First-principles data

When Ga7GeAs3S4 [Pm] is calculated with r²SCAN+rVV10, the E_f is -0.55 eV/atom.
We ran r²SCAN+rVV10, from the Fermi surface on ordered Mg0.5Zn0.5In [P4/mmm] and found that its ⟨ħω_p⟩ is 10.02 eV.
We ran r2SCAN on yttrium aluminum oxide (Y4Al2O) [I4/mmm] and found that its ρ(300 K) for 8 nm × 8 nm wire (r2SCAN, SOC-corrected where applicable) is 146.3 μΩ-cm, its r2SCAN Drude scattering time τ of electrons at room temperature, including any SOC correction is 17.0 fs, its phonon-limited resistivity at 77 K from the Ziman formula (r2SCAN, including any spin-orbit correction) is 20.05 μΩ-cm, its plasma frequency ω_p (r²SCAN, with any spin-orbit correction) is 1.60 eV, its relative temperature coefficient of the electron-phonon resistivity, d(ln ρ)/dT, at room temperature is 0.358 % per K and its r2SCAN electrical resistivity anisotropy ratio (max/min, including any SOC correction) is 1.54.
When nickel platinum oxide (NiPt3O4) [Fmmm] is calculated with r²SCAN+U, the ρ_calc is 11.89 g/cm3, the energy above the convex hull of competing phases is 81 meV per atom and the Fermi-level density of states is 0.26 per eV per atom.
When fluorite-type BiO2 is calculated with r²SCAN, from the Fermi surface, the ⟨ħω_p⟩ is 3.49 eV.
When lithium platinum aluminum oxide (Li2PtAl3O6) [R-3m] is calculated with r2SCAN, the minimum plasma frequency over polarization directions is 0.01 eV, the ω_p,mid/ω_p,max (principal values) is 1, the total solar absorptance of a smooth, flat surface is 69 %, the visible light transmittance of a film 10 nm thick is 84 %, the localized surface plasmon resonance quality factor −ε_1/ε_2 at 633 nm is 0.00 and the reflectivity R(λ = 633 nm) is 14 %.
Experimentally, PbSnS2 (Pnma) has an optical gap of 1.05 eV. When PbSnS2 [Pmc21] is calculated with HSE06+D3, the calculated energy gap is 1.08 eV.
When MgCdSb4 [F222] (temperature: 900, bands: hse06, carriers: electrons, doping: 19) is calculated with strained cells' stresses (r²SCAN+rVV10), the P-wave modulus (AMSET input) is 56 GPa.
We ran HSE06 on Ag2MgGeTe4 [I-42m] and found that its E_f is -0.37 eV/atom.
When the (100) facet of molybdenum technetium germanide (Mo2TcGe) [P4_2/mmc] is calculated with PBEsol, the γ_surf is 2.37 J/m².
When the (11-20) facet of calcium gallium nitride (CaGa2N2) [P-6m2] is calculated with r2SCAN, the VBM depth below vacuum is 2.83 eV.
We ran a model fitted to full electron-phonon transport (PBEsol, on bands fitted to HSE06's, with spin-orbit coupling) on RuBr2 [P-3m1] (carriers: holes) and found that its optimal orientation-averaged p-type S²σ from a model fitted to full e-ph matrix elements is 37 μW/(cm K²).
When aluminum titanium oxide (Al2TiO5) [Pnma] is calculated with r2SCAN, the average volume per atom is 10.2 Å3/atom.
When Ti3BeB5 [Pmma] is calculated with r2SCAN, the E_f is -0.94 eV/atom.
We ran r²SCAN+rVV10 on Pb4MgSeS4 [I4/m] and found that its total (electronic + ionic) dielectric constant is 86.0.
When 1T-PtTe2 is calculated with the Boltzmann equation for a metal (on r²SCAN's electron-phonon coupling, with PBEsol's spin-orbit correction), the r2SCAN electron mean free path at room temperature, including any spin-orbit correction is 7.5 nm, the ρ_ph(300 K) from r2SCAN with any SOC correction is 38.22 μΩ-cm, the ρ(300 K) for 8 nm × 8 nm wire (r2SCAN, SOC-corrected where applicable) is 67.3 μΩ-cm, the r2SCAN Drude scattering time τ of electrons at room temperature, including any SOC correction is 11.2 fs, the ρ_max/ρ_min over crystal directions is 1.00 and the electrical resistivity due to phonon scattering at room temperature along the least resistive direction is 38.10 μΩ-cm.
We ran r²SCAN+rVV10 on Au2SbAsTe2 [Cc] and found that its net magnetic moment μ is 0.00 μB/atom.
We ran r2SCAN on the (211) facet of Hf-Ni compound HfNi3 [Pm-3m] (spin-unpolarized) and found that its γ_surf is 2.50 J/m².
We ran r²SCAN+rVV10 on AgPbBi3Te3 [Pm-3m] and found that its E_f is -0.04 eV/atom.
We ran HSE06 with spin-orbit coupling on LuBiB15C11N15H26Te3 [P1] and found that its HSE06 single-axis weight of the spin polarisation at the bottom of the conduction band is 50 %, its CB-edge spin splitting Δ_c from HSE06 is 166 meV, its energy of the split-off conduction band above the conduction band edge with the HSE06 hybrid functional is 1.794 eV, its HSE06 band-gap energy (SOC included) is 0.37 eV, its linear spin-splitting coefficient at the valence band maximum (HSE06) is 0.02 eV Å and its HSE06 k-linear spin-splitting coefficient at the CBM is 2.02 eV Å.
When Al3B8 [Fmmm] (spin-orbit: if heavy) is calculated with r²SCAN with the coupling to phonons, the electronic heat capacity coefficient calculated with r2SCAN, after any correction for spin-orbit interaction is 6.50 mJ/(mol K²).
When AsP [P6_3mc] is calculated with r²SCAN+D4, the E_f is 0.06 eV/atom.
When NbO2I [Ama2] is calculated with G0W0 with spin-orbit coupling, the calculated energy gap is 2.15 eV.
We ran r2SCAN on the Fe-Ni compound Fe7Ni5 [Cmmm] and found that its bulk modulus is 187 GPa.
When PtAuTe4 [P2/m] is calculated with r²SCAN+rVV10, the net magnetic moment μ is 0.00 μB/atom.
We ran r²SCAN+rVV10 on CdTiSnSe4Br2 [P3m1] and found that its net magnetic moment μ is 0.00 μB/atom.
We ran r²SCAN+rVV10 on the Li-Ti-Ir-Sn compound LiTiIrSn [F-43m] and found that its bulk modulus is 160 GPa.
When cobalt iridium antimonide (CoIrSb6) [Pn-3] is calculated with r2SCAN, the bulk modulus is 99 GPa.
When indium oxide (InO) [I4/mmm] is calculated with r2SCAN, the ρ_calc is 5.96 g/cm3, the energy above the convex hull of competing phases is -5 meV per atom and the energy of cohesion is 4.17 eV/atom.
When hafnium boride (HfB) [R-3m] (spin-orbit: if heavy) is calculated with Ziman's formula (on r²SCAN's electron-phonon coupling, with PBEsol's spin-orbit correction), the relative temperature coefficient of the electron-phonon resistivity, d(ln ρ)/dT, at room temperature is 0.393 % per K.
We ran r²SCAN+U on calcium molybdenum oxide (CaMo2O4) [Fd-3m] and found that its ρ_calc is 5.15 g/cm3 and its energy above the convex hull of competing phases is 34 meV per atom.
We ran r²SCAN+rVV10 on lead bismuth telluride (Pb7Bi4Te13) [P-1] and found that its calculated energy gap is 0.82 eV.